BEEF-vdW on rev-vdW-DF2 geometries run on hydroxylated monoclinic HfO2(001) with 7.6 bridging OH per nm², ordered monolayer of the aminosilane C14H16F17NSi (O-H* + R-SiMe2(NMe2) → O-SiMe2R* + HNMe2, R = 1H,1H,2H,2H-perfluorodecyl), 2.53 molecules per nm², 2 per cell (remark: this kind of calculation missed its lab check; such changes were mostly too negative) finished: work function change upon coating (vacuum level shift, no band bending) = 0.52 eV
rev-vdW-DF2 run on bare tetragonal SrTiO3(001), SrO-ended, ordered monolayer of the alcohol C10H5F17O (R-OH → RO* + H*, R = 1H,1H,2H,2H-perfluorodecyl, H* on a surface anion), 1.65 molecules per nm², 1 per cell (remark: this kind of calculation missed its lab check; such changes were mostly too negative) finished: work function change upon coating (vacuum level shift, no band bending) = 0.38 eV
BEEF-vdW on rev-vdW-DF2 geometries run on bare Rh(111) surface, ordered monolayer of the phosphonic acid C8H19O3P (R-PO(OH)2 → RPO3* + H2, R = octyl), 4.02 molecules per nm², 1 per cell (remark: this kind of calculation missed its lab check; such changes were mostly too negative) finished: work function change upon coating = -0.80 eV
BEEF-vdW on rev-vdW-DF2 geometries run on Si(111), with one OH on each top Si atom, ordered monolayer of the aminosilane C12H29NSi (O-H* + R-SiMe2(NMe2) → O-SiMe2R* + HNMe2, R = octyl), 3.13 molecules per nm², 2 per cell (remark: this kind of calculation missed its lab check; such changes were mostly too negative; includes a rearrangement of the surface) finished: work function change upon coating (vacuum level shift, no band bending) = -0.36 eV
BEEF-vdW on rev-vdW-DF2 geometries run on bare Ru(0001) surface, ordered monolayer of the carboxylic acid C12H22O2 (R-COOH → RCOO* + ½ H2, R = undec-10-enyl), 4.54 molecules per nm², 2 per cell (remark: this kind of calculation missed its lab check; such changes were mostly too negative) finished: work function change upon coating = -1.25 eV
rev-vdW-DF2 run on clean rutile GeO2(110) slab, ordered monolayer of the amine C6H7N (R-NH2 → RNH2*, R = phenyl), 2.8 molecules per nm², 1 per cell (remark: this kind of calculation missed its lab check; sensitive to the slab's thickness; such changes were mostly too negative) finished: work function change upon coating (vacuum level shift, no band bending) = -2.31 eV
rev-vdW-DF2 run on bare Nb(110) surface, ordered monolayer of the phosphonic acid C18H39O3P (R-PO(OH)2 → RPO3H* + ½ H2, R = octadecyl), 4.34 molecules per nm², 1 per cell (remark: this kind of calculation missed its lab check; such changes were mostly too negative) finished: work function change upon coating = -2.31 eV
optB88-vdW on rev-vdW-DF2 geometries run on clean (101) facet of anatase-phase TiO2, ordered monolayer of the thiol C6HF5S (R-SH → RS* + H*, R = pentafluorophenyl, H* on a surface anion), 2.58 molecules per nm², 1 per cell (remark: this kind of calculation missed its lab check; such changes were mostly too negative) finished: work function change upon coating (vacuum level shift, no band bending) = 0.35 eV
optB88-vdW on rev-vdW-DF2 geometries run on clean rutile SnO2(110) slab, ordered monolayer of the carboxylic acid C12H24O2 (R-COOH → RCOO* + H*, R = undecyl, H* on a surface anion), 2.33 molecules per nm², 1 per cell (remark: this kind of calculation missed its lab check; sensitive to the slab's thickness; such changes were mostly too negative) finished: work function change upon coating (vacuum level shift, no band bending) = -1.97 eV
r2SCAN+rVV10 on rev-vdW-DF2 geometries run on unmodified GaN (10-10) surface, ordered monolayer of the thiol C6H6S (R-SH → RS* + H*, R = phenyl, H* on a surface anion), 2.43 molecules per nm², 2 per cell (remark: this kind of calculation missed its lab check; such changes were mostly too negative) finished: work function change upon coating (vacuum level shift, no band bending) = -0.64 eV
BEEF-vdW on rev-vdW-DF2 geometries run on bare β-Mo2N(001), ordered monolayer of the phosphonic acid C8H19O3P (R-PO(OH)2 → RPO3H* + ½ H2, R = octyl), 3.69 molecules per nm², 2 per cell (remark: this kind of calculation missed its lab check; r2SCAN+rVV10's magnetism here may be an artefact; such changes were mostly too negative; protons moved, so the layer isn't quite the equation's product) finished: work function change upon coating = -0.94 eV
rev-vdW-DF2 run on bare β-Ga2O3(010), ordered monolayer of the alcohol C18H38O (R-OH → RO* + H*, R = octadecyl, H* on a surface anion), 1.46 molecules per nm², 1 per cell (remark: this kind of calculation missed its lab check; such changes were mostly too negative; includes a rearrangement of the surface) finished: work function change upon coating (vacuum level shift, no band bending) = -0.15 eV
rev-vdW-DF2 run on unmodified AlN (10-10) surface, ordered monolayer of the sulfonic acid C4H10O3S (R-SO3H → RSO3* + H*, R = butyl, H* on a surface anion), 3.24 molecules per nm², 1 per cell (remark: this kind of calculation missed its lab check; such changes were mostly too negative) finished: work function change upon coating (vacuum level shift, no band bending) = -0.71 eV
optB88-vdW on rev-vdW-DF2 geometries run on bare Ni(111) surface, ordered monolayer of the amine C6H7N (R-NH2 → RNH2*, R = phenyl), 3.21 molecules per nm², 1 per cell (remark: this kind of calculation missed its lab check; such changes were mostly too negative; noisy by about 0.05 eV) finished: work function change upon coating = -1.99 eV
BEEF-vdW on rev-vdW-DF2 geometries run on bare Re(0001) surface, ordered monolayer of the amine C12H27N (R-NH2 → RNH2*, R = dodecyl), 4.36 molecules per nm², 2 per cell (remark: this kind of calculation missed its lab check; such changes were mostly too negative) finished: work function change upon coating = -2.81 eV